Simulation summary

Q: What does HSE06@PBE give for Cs2SiAsP (Ima2)?
A: The theoretical largest Eg near the Fermi energy is 1.927 eV and the theoretical occupied-unoccupied gap is 1.927 eV.